DFT results

* RuIrTe6 (space group No. 2): r2SCAN+rVV10 average interband contribution to Im(ε) in the 800–2500 nm range 23